B2GP-PLYP-D3(BJ)//ωB97X-D3(BJ) gives gaseous Co(O)H2 (name: dihydridooxocobalt) (remark: not checked against measurements; the double hybrid and the other functionals disagree; spin-contaminated; a species has a lower, rearranged form; this method's vertical and adiabatic electronic energies are in an impossible order, so at least one is poor; the neutral has a lower form) a vertical electron affinity EA_v of 3.32 eV.
B2GP-PLYP-D3(BJ)//ωB97X-D3(BJ) predicts that gaseous Ni(OH)(iPr-amd) (name: (N,N'-diisopropylacetamidinato)(hydroxo)nickel) (remark: not checked against measurements; the double hybrid and the other functionals disagree; spin-contaminated; an electronic state is unsure) has a vertical electron affinity EA_v of -0.40 eV.
ωB97M-V//ωB97X-D3(BJ) gives gaseous CoCp(CO)(py) (name: carbonyl(cyclopentadienyl)(pyridine)cobalt) (remark: not checked against measurements; a ground state's spin is unsure; spin-contaminated) a vertical electron affinity EA_v of 0.12 eV and an adiabatic electron affinity (AEA) of 0.56 eV.
B2GP-PLYP-D3(BJ)//ωB97X-D3(BJ) predicts that gaseous Co(CO)(NO)(PMe3) (name: carbonyl(nitrosyl)(trimethylphosphine)cobalt) (remark: not checked against measurements) has a vertical electron affinity EA_v of 0.22 eV, an adiabatic electron affinity (AEA) of 0.66 eV and an anion vertical electron detachment energy (VEDE) of 0.87 eV.